{"formula": "ordered Cd0.6Hg0.4S", "sg": "Imm2, #44", "xc": "PET-MAD-S 1.6 (machine-learned potential)", "Voigt–Reuss–Hill shear modulus [GPa]": 13.17, "VRH-averaged elastic modulus E [GPa]": 36.72, "highest Gamma-point phonon wavenumber of the calculated cell [cm-1]": 284.0, "ν_VRH": 0.394, "vL (polycrystal) [km/s]": 3.604, "aggregate shear-wave velocity VS [km/s]": 1.506}
{"formula": "strontium zinc mercury oxide (Sr4ZnHg3O8)", "sg": "R-3m, #166", "xc": "MACE-MPA-0+D3(BJ) (machine-learned potential)", "Voigt–Reuss–Hill shear modulus [GPa]": 14.85, "VRH-averaged elastic modulus E [GPa]": 41.27, "c11 [GPa]": 81.69, "c12 [GPa]": 34.01, "c13 [GPa]": 46.23, "c33 [GPa]": 190.5}
{"formula": "cadmium mercury zinc sulfide (CdHgZnS3)", "sg": "P21, #4", "xc": "Stillinger-Weber (force field)", "Voigt–Reuss–Hill shear modulus [GPa]": 28.07, "VRH-averaged elastic modulus E [GPa]": 73.99, "ν_VRH": 0.318, "vL (polycrystal) [km/s]": 4.305, "aggregate shear-wave velocity VS [km/s]": 2.223, "Debye characteristic temperature from elastic data [K]": 260.1}
{"formula": "Ta-Ag-Au compound Ta6Ag3Au", "sg": "Amm2, #38", "xc": "SevenNet-l3i5 (machine-learned potential)", "Voigt–Reuss–Hill shear modulus [GPa]": 38.31, "VRH-averaged elastic modulus E [GPa]": 105.5, "highest Gamma-point phonon wavenumber of the calculated cell [cm-1]": 167.2, "ΔH_mix relative to Ta3Ag2 (I4/mmm) and Ta3Au2 (I4/mmm) [meV/atom]": -8.302, "ν_VRH": 0.377, "vL (polycrystal) [km/s]": 3.647}